Computed values

compound  system  functional  remark  (+1/-1) transition level below the conduction band [eV]
Cl on O's site in amorphous InGaZnO4 (cooled at 270 K/ps)  at an O site originally bonded to Ga at 1.84 Å, Zn at 2.05 Å, In at 2.14 Å, Zn at 2.18 Å  DD-PBE0  a learned potential made the glass; not checked against measurements; one site in one model; one of its charges may have a lower form; includes a lasting rearrangement of the glass  -0.27